Computed values

pristine amorphous Al2O3 surface, one impact of a neutral 50 eV Ar atom, 0 K slab, normal-incidence trajectory whose line lies 0.83 Å from O 1.5 Å under the top and 1.21 Å from Al 1.9 Å under the top by PBEsol on r²SCAN geometries (remark: not checked against measurements; one trajectory, not a mean; a learned potential made the glass) -> lasting energy change (of the relaxed slab holding the Ar and whatever left it, at rest, over the untouched slab and the free projectile) 3.59 eV
GaN(0001), with three Cl for every four top Ga atoms, one impact of a neutral 50 eV Ar atom, incident along the normal, on a line that passes 1.65 Å from Cl 1.8 Å above the top and 1.91 Å from Cl 1.8 Å above the top, slab at 0 K by DFT (r2SCAN) (remark: not checked against measurements; a longer run might end differently; one trajectory, not a mean) -> lasting energy change (of the relaxed slab and whatever left it, at rest, over the untouched slab and the free projectile) 9.33 eV
initially bare monoclinic HfO2(-111), after adding 10.7 HF per nm², one impact of a neutral 25 eV Ar atom, incident along the normal, on a line that passes 1.26 Å from H 0.3 Å below the top and 1.79 Å from F 0.2 Å below the top, slab at 0 K by PBEsol on r²SCAN geometries (remark: not checked against measurements; a longer run might end differently; one trajectory, not a mean) -> lasting energy change (of the relaxed slab and whatever left it, at rest, over the untouched slab and the free projectile) 3.30 eV
bare Si(100)-p(2×2) surface with asymmetric dimers, one impact of a neutral 25 eV Ar atom, at normal incidence, aiming point 0.1 Å from the highest Si atom, line of incidence 0.10 Å from surface Si and 1.82 Å from Si at a depth of 1.4 Å, substrate at 0 K by RPBE on r²SCAN geometries (remark: not checked against measurements; not converged with the k-mesh; one trajectory, not a mean) -> lasting energy change (of the relaxed slab and whatever left it, at rest, over the untouched slab and the free projectile) 3.72 eV
non-crystalline SiO2 having 1.4 free OH groups per nm² of surface, one impact of a neutral 5 eV O atom, 0 K slab, normal-incidence trajectory whose line lies 0.34 Å from O 0.6 Å under the top and 1.46 Å from Si 1.2 Å under the top by RPBE on r²SCAN geometries (remark: not checked against measurements; one trajectory, not a mean; a learned potential made the glass) -> lasting energy change (of the relaxed slab holding the O and whatever left it, at rest, over the untouched slab and the free projectile) -2.11 eV
Si0.5Ge0.5(100)-(2×1), with one Cl on each dimer atom, one impact of a neutral 35 eV Ar atom, incident along the normal, aimed at a point 0.1 Å from the middle of the widest gap between the top atoms, on a line that passes 1.85 Å from Ge 1.2 Å below the top and 0.23 Å from Ge 2.5 Å below the top, slab at 0 K by RPBE on r²SCAN geometries (remark: not checked against measurements; the slab is thin for this impact; one trajectory, not a mean) -> lasting energy change (of the relaxed slab and whatever left it, at rest, over the untouched slab and the free projectile) 6.03 eV